Calculated properties

With HISS, we obtain for oxygen vacancy with incorporated hydrogen near the interface between amorphous Al2O3 and the amorphous SiO2 beneath it (at a depth of 0.6 Å in amorphous Al2O3 from interface 1) (remark: one site in one model; a metastable level in HSE06; includes a wider rearrangement of the stack; the same calculation in HSE06 missed its lab check) a transition level above valence band of amorphous Al2O3 (0/-1) of 4.45 eV.